Calculated properties

Q: What does DFT-LDA give for Pb3SnSeTe3 (P4/mmm)?
A: The V/N is 30.5 Å³ per atom.